Compound, Symmetry, Functional, Remark, Result
tetragonal SrTiO3, "I4/mcm, no. 140", DFT (r2SCAN), doubtful, hole mass (harmonic mean over directions) 1.285 m_e
CsSnBiI4Br2, "Cc, no. 9", DFT (PBEsol), -, hole mass (harmonic mean over directions) 2.911 m_e
Cd4ZnSe2S3, "P1, no. 1", DFT (r2SCAN), -, hole mass (harmonic mean over directions) 0.353 m_e; energy of mixing from Cd4ZnS5 and Cd4ZnSe5 in the I-4 structure 3.245 meV/atom
HfSn2GeO8, "Cmmm, no. 65", optB86b-vdW, -, hole mass (harmonic mean over directions) 1.679 m_e